Simulation summary

Within r²SCAN, La4N3S [R-3m] is found to have a unscreened plasma energy of free electrons of 2.86 eV, a least unscreened plasma energy over polarisations of 1.00 eV, a lowest plasmon of 1.36 eV, an interband onset of 0.39 eV, a width of clear window above plasmon of 0.86 eV and a sunlight absorbed by an opaque piece of 66 %.
Within r²SCAN, Y<sub>2</sub>FeCo<sub>3</sub>Si<sub>4</sub> [P-4m2] is found to have a unscreened plasma energy of free electrons of 3.67 eV, a least unscreened plasma energy over polarisations of 3.32 eV, a lowest plasmon of 17.30 eV, a plasmonic quality −ε1/ε2 at 633 nm of 0.13, a sunlight absorbed by an opaque piece of 47 % and a daylight through a 10 nm film of 40 %.
Within r²SCAN, Ag<sub>5</sub>In<sub>2</sub>Ga<sub>4</sub> [C2/m] is found to have a unscreened plasma energy of free electrons of 6.02 eV, a least unscreened plasma energy over polarisations of 5.63 eV, a lowest plasmon of 10.98 eV, a plasmonic quality −ε1/ε2 at 633 nm of 1.1, a sunlight absorbed by an opaque piece of 21 % and a daylight through a 10 nm film of 17 %.
FeRh4Zn2In [P4/mmm] was studied in r²SCAN, where its unscreened plasma energy of free electrons equals 4.78 eV, its least unscreened plasma energy over polarisations equals 4.64 eV, its lowest plasmon equals 13.31 eV, its sunlight absorbed by an opaque piece equals 42 %, its daylight through a 10 nm film equals 19 % and its width of hyperbolic range equals 0.00 eV.
Within r²SCAN, SrPt<sub>2</sub>In<sub>5</sub> [Immm] is found to have a unscreened plasma energy of free electrons of 4.69 eV, a least unscreened plasma energy over polarisations of 4.25 eV, a lowest plasmon of 12.11 eV, a plasmonic quality −ε1/ε2 at 633 nm of 0.46, a sunlight absorbed by an opaque piece of 36 % and a daylight through a 10 nm film of 22 %.
Within r²SCAN, Ba<sub>2</sub>PdSn<sub>3</sub> [Fmmm] is found to have a unscreened plasma energy of free electrons of 2.49 eV, a least unscreened plasma energy over polarisations of 1.45 eV, a lowest plasmon of 10.44 eV, a sunlight absorbed by an opaque piece of 56 %, a daylight through a 10 nm film of 37 % and a width of hyperbolic range of 0.00 eV.
YRu<sub>2</sub>IrB [P4/mmm] was studied in r²SCAN, where its unscreened plasma energy of free electrons equals 4.61 eV, its least unscreened plasma energy over polarisations equals 3.86 eV, its lowest plasmon equals 13.89 eV, its sunlight absorbed by an opaque piece equals 49 %, its daylight through a 10 nm film equals 28 % and its width of hyperbolic range equals 0.00 eV.
Within r²SCAN, D022 HfGa<sub>3</sub> is found to have a unscreened plasma energy of free electrons of 5.55 eV, a least unscreened plasma energy over polarisations of 5.18 eV, a lowest plasmon of 14.88 eV, a sunlight absorbed by an opaque piece of 43 %, a daylight through a 10 nm film of 12 % and a width of hyperbolic range of 0.00 eV.
Within r²SCAN, Sc<sub>4</sub>NiRh<sub>2</sub> [R-3m] is found to have a unscreened plasma energy of free electrons of 4.09 eV, a lowest plasmon of 11.08 eV, a plasmonic quality −ε1/ε2 at 633 nm of 0.39, a sunlight absorbed by an opaque piece of 45 %, a daylight through a 10 nm film of 39 % and a width of hyperbolic range of 0.00 eV.
hcp gold was studied in r²SCAN, where its unscreened plasma energy of free electrons equals 9.11 eV, its least unscreened plasma energy over polarisations equals 9.00 eV, its lowest plasmon equals 22.75 eV, its interband onset equals 1.73 eV, its plasmonic quality −ε1/ε2 at 633 nm equals 2.7 and its sunlight absorbed by an opaque piece equals 21 %. Measurements on Au (Fm-3m) find a plasma energy of 8.9 eV (Drude fit with constant interband permittivity).
Y<sub>2</sub>Ir<sub>4</sub>CuSi<sub>3</sub> [P-4m2] was studied in r²SCAN, where its unscreened plasma energy of free electrons equals 3.44 eV, its least unscreened plasma energy over polarisations equals 2.27 eV, its lowest plasmon equals 19.05 eV, its plasmonic quality −ε1/ε2 at 633 nm equals 0.01, its sunlight absorbed by an opaque piece equals 45 % and its daylight through a 10 nm film equals 24 %.
Within r²SCAN, TaRh<sub>8</sub> [I4/mmm] is found to have a unscreened plasma energy of free electrons of 5.13 eV, a least unscreened plasma energy over polarisations of 4.92 eV, a lowest plasmon of 9.87 eV, a plasmonic quality −ε1/ε2 at 633 nm of 0.71, a sunlight absorbed by an opaque piece of 25 % and a daylight through a 10 nm film of 15 %.